PBEsol on r2SCAN geometries run on HfN (space group Fm-3m), Ag migration by the vacancy mechanism, on Hf's site, paired with a vacancy of Hf, rich limits set by the pure elements or spontaneous vacancies, ignoring other compounds (remark: the same calculation in r2SCAN missed its lab check; diffusion in real samples may be far faster) finished: activation energy of diffusion with equilibrium vacancies (Hf-rich) = 5.55 eV, activation energy of diffusion with equilibrium vacancies (N-rich) = 3.65 eV
PBEsol on r2SCAN geometries run on NiAl (space group Pm-3m), Ru migration by the vacancy mechanism, on Ni's site, paired with a vacancy of Ni, rich limits set by the pure elements or spontaneous vacancies, ignoring other compounds (remark: the same calculation in r2SCAN missed its lab check; diffusion in real samples may be far faster) finished: activation energy of diffusion with equilibrium vacancies (Ni-rich) = 4.51 eV, activation energy of diffusion with equilibrium vacancies (Al-rich) = 3.39 eV
optB86b-vdW on r2SCAN geometries run on Al3Sc (space group Pm-3m), Ru migration by the vacancy mechanism, on Al's site, paired with a vacancy of Al, rich limits set by the pure elements or spontaneous vacancies, ignoring other compounds (remark: the same calculation in r2SCAN missed its lab check; diffusion in real samples may be far faster) finished: activation energy of diffusion with equilibrium vacancies (Al-rich) = 3.41 eV, activation energy of diffusion with equilibrium vacancies (Sc-rich) = 2.77 eV
r2SCAN run on N1 Ta1 (space group No. 187), vacancy-mediated migration of aluminum, Ta-site species + V_Ta pair, chemical-potential range cut off by elemental precipitation or spontaneous vacancies, stability against other compounds not imposed (remark: this method missed its lab check; a structure wasn't relaxed in its final electronic state; diffusion in real samples may be far faster) finished: activation energy of diffusion with equilibrium vacancies (Ta-rich) = 6.40 eV, activation energy of diffusion with equilibrium vacancies (N-rich) = 3.74 eV
RPBE on r2SCAN geometries run on TiAl3 (space group I4/mmm), Na migration by the vacancy mechanism, on Al's site, paired with a vacancy of Al, rich limits set by the pure elements or spontaneous vacancies, ignoring other compounds (remark: the same calculation in r2SCAN missed its lab check; an upper bound; diffusion in real samples may be far faster) finished: activation energy of diffusion with equilibrium vacancies (Ti-rich) = 2.71 eV, activation energy of diffusion with equilibrium vacancies (Al-rich) = 3.22 eV
PBEsol on r2SCAN geometries run on Al2 Cu1 (space group No. 140), vacancy-mediated migration of manganese, Al-site species + V_Al pair, chemical-potential range cut off by elemental precipitation or spontaneous vacancies, stability against other compounds not imposed (remark: the same calculation in r2SCAN missed its lab check; an upper bound; diffusion in real samples may be far faster) finished: activation energy of diffusion with equilibrium vacancies (Cu-rich) = 1.86 eV, activation energy of diffusion with equilibrium vacancies (Al-rich) = 2.12 eV